Q: What does r2SCAN+D3(BJ)-ATM give for the V_Y (q = 0) defect (6-fold site) in Zr2Y3N4 (space group P-3m1) (36-atom cell, chemical potentials of the pure elements)?
A: The formation enthalpy is 4.44 eV.